compound  system  method  remark  result
amorphous InGaO_x (In/Ga = 1/2)  O atom (neighbours Ga at 1.81 Å (which has 4 O), Ga at 1.90 Å (5 O), In at 2.08 Å (5 O)), defect-free quenched configuration #8, spectral broadening 1 eV, measured ZnO peak used as the energy calibration standard  r²SCAN with a full core hole  not checked against measurements; a learned potential made the glass  O K-edge σ_abs at peak 1 of 2 1.17 Mb; cross section at the 2nd of 2 maxima in the O K-edge NEXAFS 0.93 Mb
amorphous In-Ga-Zn-O (In:Ga:Zn = 1:4:1)  O atom (neighbours Ga at 1.89 Å (which has 4 O), Ga at 1.96 Å (4 O), Ga at 1.98 Å (4 O), Zn at 2.19 Å (4 O); 3.83 Å from the defect) at an O vacancy (charge +2; the missing O was bonded to 3 Ga; nearest metals Ga at 2.4 Å, Ga at 2.8 Å, Ga at 2.9 Å, Ga at 3.2 Å and Ga at 3.3 Å), smeared by 1 eV, energy axis anchored to the peak position measured for ZnO  r²SCAN with half a core hole  not checked against measurements; a learned potential made the glass; includes a lasting rearrangement of the glass  O K-edge σ_abs at peak 1 of 3 1.56 Mb; cross section at the 2nd of 3 maxima in the O K-edge NEXAFS 1.28 Mb; O K-edge XANES peak cross-section (peak 3 of 3) 0.36 Mb
amorphous InGaO_x (In/Ga = 3/1)  O atom (neighbours In at 2.12 Å (which has 5 O), In at 2.22 Å (6 O), In at 2.26 Å (6 O), In at 2.26 Å (6 O); 2.33 Å from the defect) at an O vacancy (charge +2; the missing O was bonded to 2 In and 1 Ga; nearest metals Ga at 2.3 Å, In at 2.5 Å, In at 2.5 Å, Ga at 2.6 Å and In at 2.9 Å), smeared by 1 eV, energy axis anchored to the peak position measured for ZnO  LAK with a full core hole on r²SCAN geometries  not checked against measurements; a learned potential made the glass  O K-edge σ_abs at peak 1 of 2 1.14 Mb; cross section at the 2nd of 2 maxima in the O K-edge NEXAFS 0.74 Mb
amorphous GaZnO_x (Ga/Zn = 1/2)  O atom (neighbours Zn at 1.89 Å (which has 4 O), Zn at 2.02 Å (4 O), Zn at 2.07 Å (4 O), Zn at 2.16 Å (4 O)), quenched configuration 7, free of defects, after an energy-lowering rearrangement, broadening width 1 eV, measured ZnO peak used as the energy calibration standard  LAK with a full core hole on r²SCAN geometries  not checked against measurements; a learned potential made the glass  O K-edge σ_abs at peak 1 of 4 0.98 Mb; cross section at the 2nd of 4 maxima in the O K-edge NEXAFS 0.84 Mb; O K-edge XANES peak cross-section (peak 3 of 4) 0.50 Mb; photoabsorption cross-section σ at O K-edge peak 4 of 4 0.46 Mb
amorphous In-Ga-Zn-O (In:Ga:Zn = 2:3:1)  O atom (of a hydroxyl; neighbours In at 2.09 Å (which has 6 O), Ga at 2.15 Å (5 O), In at 2.29 Å (6 O); H at 0.978 Å; 0.98 Å from the defect) at interstitial H (charge +1; as a hydroxyl; nearest metals Ga at 2.5 Å, In at 2.6 Å, Ga at 2.7 Å, In at 2.9 Å and Ga at 2.9 Å), smeared by 1 eV, energy axis anchored to the peak position measured for ZnO  r²SCAN with half a core hole  not checked against measurements; a learned potential made the glass  O K-edge σ_abs at peak 1 of 2 0.82 Mb; cross section at the 2nd of 2 maxima in the O K-edge NEXAFS 1.23 Mb
amorphous GaZnO_x (Ga/Zn = 1/5)  O atom (neighbours Zn at 1.84 Å (which has 3 O), Zn at 1.89 Å (4 O), Zn at 1.94 Å (4 O); 2.89 Å from the defect) at an O vacancy (charge 0; the missing O was bonded to 1 Ga and 2 Zn; nearest metals Ga at 1.6 Å, Zn at 1.7 Å, Zn at 2.4 Å, Zn at 2.8 Å and Zn at 2.8 Å), smeared by 1 eV, energy axis anchored to the peak position measured for ZnO  LAK with a full core hole on r²SCAN geometries  not checked against measurements; a learned potential made the glass  O K-edge σ_abs at peak 1 of 2 0.73 Mb; cross section at the 2nd of 2 maxima in the O K-edge NEXAFS 0.88 Mb
amorphous InZnO_x (In/Zn = 1/2)  O atom (neighbours Zn at 1.91 Å (which has 4 O), Zn at 1.98 Å (5 O), In at 2.07 Å (6 O), Zn at 2.12 Å (5 O)), defect-free quenched configuration #2, spectral broadening 1 eV, measured ZnO peak used as the energy calibration standard  r²SCAN with a full core hole  not checked against measurements; a learned potential made the glass  O K-edge σ_abs at peak 1 of 2 0.78 Mb; cross section at the 2nd of 2 maxima in the O K-edge NEXAFS 1.01 Mb
amorphous InGaZnO4 of low density (4.75 g/cm³)  O atom (neighbours Zn at 1.91 Å (which has 3 O), In at 2.10 Å (5 O), In at 2.10 Å (4 O); 2.87 Å from the defect) at an O vacancy (charge 0; the missing O was bonded to 2 In, 1 Ga and 1 Zn; nearest metals Zn at 1.8 Å, Ga at 1.9 Å, In at 2.6 Å, In at 2.6 Å and Ga at 3.3 Å), 1 eV broadening, energy scale calibrated to ZnO's measured peak  r²SCAN with half a core hole  not checked against measurements; a learned potential made the glass  O K-edge σ_abs at peak 1 of 4 1.38 Mb; cross section at the 2nd of 4 maxima in the O K-edge NEXAFS 0.72 Mb; O K-edge XANES peak cross-section (peak 3 of 4) 0.56 Mb; photoabsorption cross-section σ at O K-edge peak 4 of 4 0.64 Mb
amorphous InGaO_x (In/Ga = 1/1)  O atom (of a hydroxyl; neighbours Ga at 1.92 Å (which has 4 O), Ga at 1.98 Å (4 O); H at 0.977 Å; 0.98 Å from the defect) at interstitial H (charge +1; as a hydroxyl; nearest metals Ga at 2.4 Å, Ga at 2.5 Å, Ga at 2.5 Å, Ga at 2.6 Å and In at 3.2 Å), smeared by 1 eV, energy axis anchored to the peak position measured for ZnO  r²SCAN with half a core hole  not checked against measurements; a learned potential made the glass  absorption cross-section at the only O K-edge peak 1.79 Mb
amorphous GaZnO_x (Ga/Zn = 2/1)  O atom (neighbours Ga at 1.81 Å (which has 4 O), Ga at 1.83 Å (4 O), Zn at 2.05 Å (5 O)), defect-free quenched configuration #2, spectral broadening 1 eV, measured ZnO peak used as the energy calibration standard  r²SCAN with half a core hole  not checked against measurements; a learned potential made the glass  O K-edge σ_abs at peak 1 of 2 1.16 Mb; cross section at the 2nd of 2 maxima in the O K-edge NEXAFS 0.93 Mb
amorphous InGaO_x (In/Ga = 1/5)  O atom (neighbours Ga at 1.86 Å (which has 4 O), Ga at 1.88 Å (4 O), Ga at 1.96 Å (3 O); 2.9 Å from the defect) at an O vacancy (charge 0; the missing O was bonded to 3 Ga; nearest metals Ga at 1.4 Å, Ga at 1.5 Å, Ga at 2.3 Å, Ga at 2.7 Å and Ga at 3.4 Å), smeared by 1 eV, energy axis anchored to the peak position measured for ZnO  r²SCAN with half a core hole  not checked against measurements; a learned potential made the glass; includes a lasting rearrangement of the glass  O K-edge σ_abs at peak 1 of 3 1.37 Mb; cross section at the 2nd of 3 maxima in the O K-edge NEXAFS 1.39 Mb; O K-edge XANES peak cross-section (peak 3 of 3) 0.46 Mb
amorphous GaZnO_x (Ga/Zn = 5/1)  O atom (neighbours Ga at 1.88 Å (which has 4 O), Ga at 1.88 Å (5 O), Ga at 2.05 Å (6 O)), quenched configuration 2, free of defects, after an energy-lowering rearrangement, broadening width 1 eV, measured ZnO peak used as the energy calibration standard  r²SCAN with a full core hole  not checked against measurements; a learned potential made the glass  O K-edge σ_abs at peak 1 of 2 1.10 Mb; cross section at the 2nd of 2 maxima in the O K-edge NEXAFS 0.92 Mb